compound	space group	system	theory	remark	volume [Å³ per atom]
InGaP₂	P3m1	-	PET-OMAD-S (machine-learned potential)	-	22.8
Li₂ZrMoO₆	R3	P = 7.5 GPa	PET-OMAD-S (machine-learned potential)	-	10.0
ScAl2As3	P-6m2	-	PET-OMAD-S (machine-learned potential)	-	18.8
GaAl	R3̄m	(0001)-plane biaxial strain: -3%	PBEsol	doubtful: the k-mesh, or the interpolation on it, may be too coarse	16.8